With DFT-PBEsol, we obtain for Sc3In2GaN6 (space group P3m1) a theoretical smallest direct gap of 1.087 eV.
With Stillinger-Weber (force field), we obtain for Hg2ZnSe3 (space group I-4m2) (remark: without LO-TO splitting) a highest zone-center phonon frequency of 305 cm-1.
With DFT-PBEsol, we obtain for In2GaP3 (space group P3m1) a volume of 23.6 Å³/atom.
Calculations on RuMnO4 (space group Cmmm) with DFT-PBE (remark: doubtful) yield a lattice constant a of 6.349 Å, a lattice constant b of 6.441 Å, a lattice constant c of 2.958 Å, a density of 6.040 g/cm³ and a mean distance to the nearest neighbour of 1.918 Å.
Calculations on Pd2IrNiGe2 (space group P-6m2) with DFT-PBEsol yield a density of 12.14 g/cm³, a mean distance to the nearest neighbour of 2.489 Å, a lattice constant a of 4.159 Å, a lattice constant c of 5.562 Å and a mean distance from the Ir site to its 3 nearest neighbours of 2.401 Å.
Calculations on Hf9Mo3CrCo (space group P63/mmc) with DFT-PBE yield a volume of 19.2 Å³/atom.
Calculations on BaSrZr2O6 (space group Fm-3m) with DFT-PBE (remark: doubtful) yield a hole mass (harmonic mean over directions) of 1.288 m_e.
With HSE06@PBE, we obtain for BeBrCl (space group Ima2) (+2% uniaxial strain along [001]) a theoretical smallest direct gap of 7.029 eV.